{"formula": "oxygen vacancy (V_O) in amorphous indium gallium zinc oxide with In:Ga:Zn = 3:1:2", "case": "simulation cell of 168 atoms, sample ID 4", "xc": "HSE06 (relaxed in HSE06)", "remark": "a learned potential made the glass; not checked against measurements; corrected for the glass's own relaxation", "long-range migration barrier from the deepest site (charge +2) [eV]": 1.75}
{"formula": "oxygen vacancy (V_O) in amorphous indium gallium zinc oxide with In:Ga:Zn = 4:2:3", "case": "simulation cell of 168 atoms, sample ID 1", "xc": "HSE06 (relaxed in HSE06)", "remark": "a learned potential made the glass; not checked against measurements", "long-range migration barrier from the deepest site (charge +2) [eV]": 1.64}
{"formula": "interstitial H in amorphous In-Ga-Zn-O with an In:Ga:Zn atomic ratio of 1:3:6", "case": "sample-averaged value", "xc": "HSE06 (relaxed in HSE06)", "remark": "a learned potential made the glass; the activation energy is too high, to judge by measurements", "long-range migration barrier from the deepest site (charge +1) [eV]": 1.24}
{"formula": "O-site vacancy in a low-density amorphous InGaZnO4 model (4.75 g/cm³)", "case": "simulation cell of 168 atoms, sample ID 6", "xc": "DD-PBE0", "remark": "a learned potential made the glass; not checked against measurements", "long-range migration barrier from the deepest site (charge +2) [eV]": 1.97}
{"formula": "vacant O site in amorphous Ga–Zn oxide (Ga:Zn = 1:1)", "case": "simulation cell of 162 atoms, sample ID 1", "xc": "DFT (r2SCAN)", "remark": "a learned potential made the glass; not checked against measurements", "long-range migration barrier from the deepest site (charge +2) [eV]": 1.77}
{"formula": "vacant O site in amorphous In–Ga oxide (In:Ga = 3:1)", "case": "simulation cell of 180 atoms, sample ID 2", "xc": "DD-PBE0", "remark": "a learned potential made the glass; not checked against measurements", "long-range migration barrier from the deepest site (charge +2) [eV]": 1.76}
{"formula": "amorphous gallium zinc oxide (Ga:Zn = 1:5 in atomic ratio) with interstitial hydrogen", "case": "simulation cell of 150 atoms, sample ID 4", "xc": "DFT (r2SCAN)", "remark": "a learned potential made the glass; the activation energy is too high, to judge by measurements", "long-range migration barrier from the deepest site (charge +1) [eV]": 1.01}
{"formula": "interstitial H in amorphous Ga2O3", "case": "180-atom sample no. 7", "xc": "HISS", "remark": "a learned potential made the glass; the activation energy is too high, to judge by measurements", "long-range migration barrier from the deepest site (charge +1) [eV]": 1.52}